DFT results

At the PBE+D3(BJ) level, a neutral As-on-Zn antisite in K4ZnAs2 (space group R-3m) (28-atom cell, from the pure elements) (remark: doubtful: it includes the strain energy of another functional's geometry) shows a formation energy of 0.6 eV.

According to r2SCAN, Ba4 Cd3 O4 Se4 Zn1 (space group No. 6) has a formation energy of -1.8 eV/atom.

According to PBE, the (010) surface plane of palladium nickel germanide (PdNiGe) (space group No. 38) (22.2 Å film) has a surface energy of 1.5 J/m2.

At the MACE-MPA-0 (machine-learned potential) level, sodium potassium chloride (NaKCl<sub>2</sub>) (space group No. 123) shows a volume of 29 Å³/atom.

At the RPBE+D3 level, NaCl-type lithium bromide shows a highest zone-centre vibration of the computed cell of 201.9 cm⁻¹.

According to PBE, the Vac<sub>N</sub><sup>0</sup> defect (next to 3 Al and 1 Ga) in gallium aluminum nitride (Ga<sub>2</sub>AlN<sub>3</sub>) (space group No. 186) (48-atom cell) has a mean outward shift of the defect site's first shell of neighbours of -0.027 Å and a largest shift of a host atom of 0.165 Å.

At the PBE level, magnesium zinc tin oxide (MgZnSn<sub>2</sub>O<sub>6</sub>) (space group No. 146) shows a volume of 12 Å³/atom.

At the PBEsol level, the (010) surface plane of cadmium arsenide (CdAs) (space group No. 61) (7.8 Å film) shows a surface energy of 0.5 J/m2.

According to LAK, the Va<sub>V</sub><sup>0</sup> defect in vanadium molybdenum nitride (VMoN<sub>2</sub>) (space group No. 187) (32-atom cell, from the pure elements) (remark: doubtful: it includes the strain energy of another functional's geometry) has a formation energy of 2.4 eV.

At the PBEsol level, the Vac<sub>O</sub><sup>0</sup> defect (next to 1 Ge and 2 Si) in Ge1 O4 Si1 (space group No. 14) (36-atom cell, from the pure elements) shows a formation energy of 5.4 eV.

At the PET-OMat-S (machine-learned potential) level, the (100) surface of TiNiSi2 (space group Pmn21) (3.8 Å film) shows a surface energy of 1.4 J/m2.

According to r2SCAN, a thin (110)-oriented layer of Mn-Co-Pt-Ni compound MnCoPtNi (about 8 Å thick (on the ordered crystal's own axes)) has a work function of 4.8 eV.

At the PBEsol level, the Mn-Fe-Pd-Ni compound MnFe<sub>2</sub>Pd<sub>3</sub>Ni<sub>6</sub> (space group No. 6) shows a lattice constant a of 5.139 Å, a lattice constant b of 3.619 Å and a lattice constant c of 8.092 Å.

According to PBE, Ge2 Si1 Sn3 (space group No. 156) has a density of states within about 0.4 eV of the Fermi level of 0.127 states/eV per atom.

According to HSE06, a two-dimensional (2D) nanosheet of In2 S1 Se1 (space group No. 164) (1 layer) (remark: doubtful) has an electron affinity of 4.0 eV.

According to LDA, the Au<sub>Pt</sub> defect in face-centered cubic platinum (1 in 27) (remark: doubtful: it includes the strain energy of another functional's geometry) has a substitution energy of 0.4 eV.

According to r²SCAN+D4, a two-dimensional (2D) nanosheet of bismuth indium selenide (BiInSe<sub>3</sub>) (space group No. 160) (2 layers) (remark: doubtful) has an electron affinity of 4.5 eV.

According to PBE, the H<sub>i</sub><sup>0</sup> defect in Ge1 Si2 (space group No. 12) (36-atom cell, Ge-rich) has a formation energy of 1.4 eV.

At the HSE06 level, I4 S3 Sb4 Se1 (space group No. 6) shows a computed band gap of 2.0 eV.

At the r²SCAN+rVV10 level, the F<sub>i</sub><sup>0</sup> defect in zirconium vanadium fluoride (ZrVF<sub>6</sub>) (space group No. 139) (32-atom cell) (remark: doubtful) shows a net spin moment of the cell of 0.461 μB and a largest spin moment on one atom of 2.135 μB.

According to rigid-ion Morse (force field), the (100) surface plane of zirconium titanate (ZrTiO<sub>4</sub>) (space group No. 12) (10.1 Å film) has a surface energy of 1.6 J/m2.

According to PBE, Ge2 Si3 (001) (space group No. 12) (10.7 Å film, hydrogen-capped) has an ionization energy of 4.9 eV.

At the PBE level, a (100) film of HfTi2 (about 7 Å thick ({111} on the underlying cubic axes), with Ta for the outermost Ti) shows a work function of 4.5 eV.

At the PBEsol level, B substituting for C in Si3C (space group Pmn21) (1 in 8) shows a density of states within about 0.4 eV of the Fermi level of 0.138 states/eV per atom.